DFT results

Calculations on K3TlAs2 (Ibam) with r2SCAN+rVV10 yield an average volume per atom of 33.7 Å^3/atom. With r2SCAN+U, we obtain for Ge2MoO6 (C2/c) a number of electrons in occupied 4s states per Ge atom of 0.5, a VBM-referenced center of mass of the occupied Ge 4s partial DOS of -8.96 eV, a number of electrons in occupied 4p states per Ge atom of 0.9, a VBM-referenced center of mass of the occupied Ge 4p partial DOS of -5.65 eV, a number of electrons in occupied 4d states per Mo atom of 3.7 and a VBM-referenced center of mass of the occupied Mo 4d partial DOS of -3.81 eV. Calculations on Ba4Au3Bi (I4/mmm) with r2SCAN yield an electronic density of states at the Fermi level N(E_F) of 0.67 per eV per atom. Calculations on CrMn4Ru (C2) with r2SCAN yield a Bader volume averaged over Cr sites of 12.7 Å3, a Bader volume averaged over Mn sites of 12.8 Å3 and a Bader volume averaged over Ru sites of 19.8 Å3.